Simulation summary

At the HSE06 level, a Si vacancy with 4 N in place of 4 C beside it near the interface of nitrided SiO2 on the polar faces of 4H-SiC (4H-SiC (0001) Si-face/SiO2 after nitridation, interface 1, 3.2 Å into the 4H-SiC) (remark: one site in one model) shows a net spin polarization N↑ − N↓ in charge state 0 of 0.00 μ_B.